Crystal & Space group & Functional & Calculated direct–fundamental bandgap difference (optimally tuned hybrid functional) [eV] \\
\hline
zinc cyanamide (ZnCN$_2$) & I$\bar{4}$2d & an optimally tuned hybrid (PBE-based, with a spin-orbit correction) & 0.40 \\